Q: What does HSE06 give for the (110) D03 Fe$_{3}$Ge surface (t$_{film}$ = 8.0 Å) (remark: doubtful: it includes the strain energy of another functional's geometry)?
A: The surface formation energy is 1.21 J m⁻².

Q: What does MACE-MPA-0 (machine-learned potential) give for the (110) surface of Hf5Zn3 (P4/mmm) (11.3 Å film)?
A: The surface formation energy is 1.69 J m⁻².

Q: What does HSE06 give for the (0001) NiCu$_{2}$Sn$_{4}$ surface (No. 166) (t$_{film}$ = 8.8 Å)?
A: The mean density of states in a window of roughly ±0.2 eV centred on E$_{F}$ is 0.457 states/eV per atom.

Task: estimate the mBEEF result for the (010) surface of PdCu4 (C2/m) (7.3 Å film).
Answer: mean density of states in a window of roughly ±0.2 eV centred on E$_{F}$ 0.314 states/eV per atom

Q: What does HSE06 give for substitutional Lu on the Y site (LuY) in SrYAuSe$_{3}$ (No. 63) (dopant: Lu, 16.7%)?
A: The calculated largest spacing between adjacent energy levels near the Fermi level is 2.016 eV and the calculated HOMO-LUMO gap is 2.016 eV.

Task: estimate the HISS result for an atomically thin sheet of MoReSe$_{4}$ (No. 59) (4-layer-thick film).
Answer: mean density of states in a window of roughly ±0.2 eV centred on E$_{F}$ 0.338 states/eV per atom

Q: What does PET-MAD-S 1.6 (machine-learned potential) give for LuBiO$_{4}$ (No. 13) (remark: doubtful)?
A: The volume per atom is 12.6 Å^3/atom.

Q: What does r²SCAN give for neutral W on the Se site (WSe) (site 6 of 6) in a sheet of PdZrWSe$_{6}$ (calculated in a cell of 27 atoms)?
A: The out-of-plane distance between the outermost atoms is 4.556 angstrom, the average outward breathing displacement of the defect's nearest neighbours is 0.147 angstrom and the maximum host-atom displacement Δr$_{max}$ is 1.377 angstrom.